Simulation summary

Crystal	Symmetry	Method	Result
LiAc2OsSe6	Fm-3m	DFT (LDA)	volume 22.4 Å³ per atom
Ru₂CoCu₅	P3m1	DFT (LDA)	density of states within about 0.2 eV of the Fermi level 0.895 states/eV per atom; spin polarisation near the Fermi level -9.46 %; largest spin moment on one atom 1.025 μB